DFT results

| Compound | Theory | n-SBH [eV] |
|---|---|---|
| Ir(111) on Li3PO4(010) (lithiophosphate structure) | r²SCAN+rVV10 with HSE06 band edges | 4.70 |
| Nb(110) on YF₃(010) (β-YF3 structure) | r²SCAN+rVV10 with HSE06 band edges | 3.30 |